With r2SCAN+rVV10+SOC, we obtain for an iodine-for-selenium substitution (site 2 of 4) in 4Hc-TaSe2 (1 in 24) an electronic DOS in a window of about ±0.4 eV centered on the Fermi energy of 0.592 states/eV per atom.

With HSE06 hybrid DFT, we obtain for a neutral palladium interstitial in La2 Pd6 Sn1 (P-3) (27-atom cell) (remark: doubtful: the average over energy may be far from the value at the Fermi level itself, and can even change the other way) an electronic DOS in a window of about ±0.4 eV centered on the Fermi energy of 0.413 states/eV per atom.

Calculations on Cu2 Fe1 Ni1 Zr8 (P422) with DFT-LDA yield an electronic DOS in a window of about ±0.4 eV centered on the Fermi energy of 1.153 states/eV per atom, an ω_max(Γ) of the simulation cell of 235.0 cm⁻¹ and a ΔE_mix vs. I422 Zr4CuNi and I422 Zr4CuFe of -0.489 meV atom⁻¹.

With DFT (PBEsol), we obtain for Po1 Se3 (Im-3m) an electronic DOS in a window of about ±0.4 eV centered on the Fermi energy of 0.594 states/eV per atom and an ω_max(Γ) of the simulation cell of 163.4 cm⁻¹.

Calculations on a silicon-for-indium substitution (site 2 of 2) in Ag1 In3 Ti12 (P4/mmm) (1 in 6) with SOGGA11 yield an electronic DOS in a window of about ±0.4 eV centered on the Fermi energy of 1.353 states/eV per atom.

Calculations on Ba1 Ga3 Ir2 (Cmcm) with MS-B86bl yield an electronic DOS in a window of about ±0.4 eV centered on the Fermi energy of 0.419 states/eV per atom.

Calculations on an indium-for-silicon substitution (5-fold site) in Ca2 Ga1 Pt4 Si3 (C222) (1 in 9) with r2SCAN meta-GGA yield an electronic DOS in a window of about ±0.4 eV centered on the Fermi energy of 0.413 states/eV per atom.

With DFT (PBEsol), we obtain for a neutral Y vacancy in D03 Mg3Y (Fm-3m) (32-atom cell) an electronic DOS in a window of about ±0.4 eV centered on the Fermi energy of 0.508 states/eV per atom.

Calculations on Cu substituting for Mn in theta-MnN (I4/mmm) (1 in 16) with HSE06 hybrid DFT yield an electronic DOS in a window of about ±0.4 eV centered on the Fermi energy of 0.200 states/eV per atom, a spin polarization near the Fermi level of 3.04 %, a total spin magnetic moment of the cell of 5.158 μ_B and a highest spin magnetic moment among all atomic sites of 3.702 μ_B.

Calculations on a tantalum-for-niobium substitution in Fe1 Nb3 Zr2 (R-3m) (1 in 12) with DFT (PBEsol) yield an electronic DOS in a window of about ±0.4 eV centered on the Fermi energy of 0.926 states/eV per atom.

With DFT (PBEsol), we obtain for a neutral sulfur monovacancy in a sheet of C1 S2 Ta2 (35-atom cell) an electronic DOS in a window of about ±0.4 eV centered on the Fermi energy of 0.265 states/eV per atom.

With r2SCAN meta-GGA, we obtain for Nb5 Ta2 (I4/mmm) an electronic DOS in a window of about ±0.4 eV centered on the Fermi energy of 1.351 states/eV per atom.

Calculations on a magnesium-for-vanadium substitution in C1 Ga1 V2 (P6_3/mmc) (1 in 16) with HSE06 hybrid DFT yield an electronic DOS in a window of about ±0.4 eV centered on the Fermi energy of 0.398 states/eV per atom.

With DFT-LDA, we obtain for C2 Mn1 Ru1 Y1 (I-4m2) an electronic DOS in a window of about ±0.4 eV centered on the Fermi energy of 0.658 states/eV per atom and a highest spin magnetic moment among all atomic sites of 0.001 μ_B.

With LAK, we obtain for a neutral copper monovacancy (site 1 of 3) in Al5 Cu7 Zr1 (C2) (26-atom cell) an electronic DOS in a window of about ±0.4 eV centered on the Fermi energy of 0.310 states/eV per atom.

With r2SCAN meta-GGA, we obtain for a zirconium-for-tungsten substitution in Ge1 V6 W1 (Pm-3) (1 in 4) an electronic DOS in a window of about ±0.4 eV centered on the Fermi energy of 0.908 states/eV per atom.